Computed values

tetragonal Ir3Mn2Ni3 (P4mm) / PET-OMat-S (machine-learned potential) / bulk modulus B 196 GPa
orthorhombic AlGaIn2N4 (Pmm2) / PBE+D3(BJ) / V/N 12.9 Å^3/atom
orthorhombic Fe5Pt2Ru (Cmmm) / DFT (r2SCAN) (remark: doubtful: it includes the strain energy of another functional's geometry) / formation energy from the elements -0.09 eV atom⁻¹
trigonal AgBiCuSn (P3m1) / DFT-PBEsol / formation energy from the elements 0.03 eV atom⁻¹
trigonal AlIn2N4Sc (P3m1) / DFT-PBEsol (remark: doubtful) / static k value 12.4
CuAl3 (Pm-3m) / MACE-MPA-0 (machine-learned potential) / formation energy from the elements -0.03 eV atom⁻¹
B2 AlCo (Pm-3m) / DFT-PBEsol / electronic DOS in a window of about ±0.2 eV centered on the Fermi energy 0.500 states/eV per atom / average band velocity magnitude at E_F 3.052 10⁵ m/s
hexagonal C6MoNbV4 (P-6m2) / PET-OMat-S (machine-learned potential) (remark: without LO-TO splitting) / highest-frequency Γ mode without LO–TO splitting 722 cm⁻¹
CsCl-type LaHg (Pm-3m) / DFT (r2SCAN) / elastic constant C44 23.50 GPa / Poisson's ratio (Voigt–Reuss–Hill average) 0.363 / speed of sound (longitudinal, polycrystalline) 2.842 km s⁻¹ / polycrystalline transverse sound velocity 1.316 km s⁻¹ / elastic Debye temperature θ_D 142.6 K
Ge2SbGaTe5 (P3m1) / rev-vdW-DF2 / lattice parameter along the a axis 4.195 Å / c lattice constant 16.70 Å / density ρ 6.357 g/cm3 / ⟨d_NN⟩ 2.927 Å / minimum distance from Te to its nearest neighbors 2.787 Å / first-shell Te bond distance (max.) 3.189 Å
wurtzite AsIn (P6_3mc), -1.5% isotropic strain within the (0001) plane / PET-OMAD-S (machine-learned potential) / elastic strain energy 4.414 meV atom⁻¹ / average in-plane stress (σ_xx + σ_yy)/2 (tensile > 0) -1.690 GPa
orthorhombic ordered Ta0.5Nb0.5P (Imm2), +0.5% [010] uniaxial strain / DFT-PBEsol / lowest zone-center optical phonon frequency (negative if imaginary) 162.6 cm⁻¹
orthorhombic Al3NbRhRu4Ti (Amm2) / DFT-PBE / V/N 14.5 Å^3/atom
NbNH (Pmn21) / SevenNet-0 (machine-learned potential) / VRH shear modulus G 55.65 GPa / isotropic Young's modulus in the Voigt–Reuss–Hill (VRH) scheme 151.1 GPa / Poisson's ratio (Voigt–Reuss–Hill average) 0.358 / speed of sound (longitudinal, polycrystalline) 6.348 km s⁻¹ / polycrystalline transverse sound velocity 2.988 km s⁻¹ / elastic Debye temperature θ_D 471.4 K
WHfMo2S8 (P-6m2) / GFN1-xTB (tight binding) (remark: doubtful: it relaxed to a cell whose proportions differ from the given one's by over 8%) / lowest zone-center optical phonon frequency (negative if imaginary) 13.83 cm⁻¹
Pb10S9Se (C2/m), +3% uniaxial strain along [001] / DFT (r2SCAN) / V/N 27.2 Å^3/atom